DFT results

compound & system & method & remark & result \\
\hline
(0001) face of α-quartz SiO$_{2}$ with 9.7 geminal silanols per nm², after 3.5 OH per nm² were substituted by F & 1.44 nm² cell & r2SCAN+rVV10 & - & mean net atomic charge (Bader) before modification, surface Si that gains 1 added F neighbors 3.35 e; average Bader charge on surface Si atoms with 1 added F, after surface modification 3.36 e; pre-modification average Si–O back-bond distance (bonds that remain unbroken) at surface Si sites that bind 1 added F 1.620 Å; avg. Si-O back bond length, modified surface, intact bonds, surface Si with 1 added F 1.611 Å \\
initially bare Si0.5Ge0.5(100), with buckled dimers (p(2×2)), after adsorbing 6.5 Br per nm² & 1.23 nm² cell & r2SCAN+rVV10 & one random arrangement of the alloy & mean net atomic charge (Bader) before modification, surface Ge that gains 1 added Br neighbors 0.03 e; average Bader charge on surface Ge atoms with 1 added Br, after surface modification 0.26 e; mean length of the intact back bonds to Ge, Si before the modification (surface Ge bonded to 1 Br of the added atoms) 2.488 Å; mean length of the intact back bonds to Ge, Si after the modification (surface Ge bonded to 1 Br of the added atoms) 2.439 Å \\
amorphous Si$_{3}$N$_{4}$ with NH$_{2}$ and NH (rearranged, 6.9 HF adsorbed per nm²) & 1.16 nm² cell & r2SCAN+rVV10 & a rebuilt layer, which a real surface needn't reach; one patch of a glass that a learned potential made & mean Bader charge of lifted surface Si bonded to 2 F from the added atoms, before modification 3.19 e; mean Bader charge after the modification, lifted surface Si bonded to 2 F of the added atoms 3.31 e; average length of the intact Si–N back bonds before surface modification (lifted surface Si bonded to 2 added F) 1.717 Å; Si–N bond length following modification, averaged over the intact back bonds of raised surface Si bonded to 2 added F 1.729 Å \\
initially bare wurtzite ZnO(10$\bar{1}$0) with 3.0 O/nm² each replaced by 2 Cl & 1.34 nm² cell & r2SCAN+rVV10 & a rebuilt layer, which a real surface needn't reach & mean Bader charge of lifted surface Zn bonded to 2 Cl from the added atoms, before modification 1.24 e; mean Bader charge after the modification, lifted surface Zn bonded to 2 Cl of the added atoms 1.24 e \\
initially clean anatase TiO$_{2}$(101) after adsorption of 1.7 HCl/nm² & 1.16 nm² cell & r2SCAN+rVV10 & - & mean net atomic charge (Bader) before modification, surface Ti that gains 1 added Cl neighbors 2.29 e; average Bader charge on surface Ti atoms with 1 added Cl, after surface modification 2.34 e; pre-modification average Ti–O back-bond distance (bonds that remain unbroken) at surface Ti sites that bind 1 added Cl 1.912 Å; avg. Ti-O back bond length, modified surface, intact bonds, surface Ti with 1 added Cl 1.970 Å \\
initially clean monoclinic HfO$_{2}$($\bar{1}$11) with 3.1 HCl per nm² adsorbed & 1.31 nm² cell & r2SCAN+rVV10 & a rebuilt layer, which a real surface needn't reach & mean net atomic charge (Bader) before modification, surface O that gains 1 added H neighbors -1.28 e; average Bader charge on surface O atoms with 1 added H, after surface modification -1.31 e; pre-modification average O–Hf back-bond distance (bonds that remain unbroken) at surface O sites that bind 1 added H 2.021 Å; avg. O-Hf back bond length, modified surface, intact bonds, surface O with 1 added H 2.148 Å \\
MgO(100) from a bare start, with 2.8 O per nm² substituted, each by 2 Cl & 1.41 nm² cell & r2SCAN+rVV10 & a rebuilt layer, which a real surface needn't reach & mean net atomic charge (Bader) before modification, surface Mg that gains 1 added Cl neighbors 1.74 e; average Bader charge on surface Mg atoms with 1 added Cl, after surface modification 1.74 e; pre-modification average Mg–O back-bond distance (bonds that remain unbroken) at surface Mg sites that bind 1 added Cl 2.096 Å; avg. Mg-O back bond length, modified surface, intact bonds, surface Mg with 1 added Cl 2.093 Å \\
initially bare Ru(0001), after adsorbing 15.9 S per nm² & 0.76 nm² cell & r2SCAN+rVV10 & a rebuilt layer, which a real surface needn't reach & mean Bader charge of lifted surface Ru bonded to 4 S from the added atoms, before modification -0.06 e; mean Bader charge after the modification, lifted surface Ru bonded to 4 S of the added atoms 0.49 e; ⟨d_Ru–Ru⟩ of intact back bonds prior to surface modification (lifted surface Ru bearing 4 added S) 2.697 Å; avg. d(Ru–Ru) of intact backbonds after modification (lifted surface Ru bound to 4 added S) 2.962 Å \\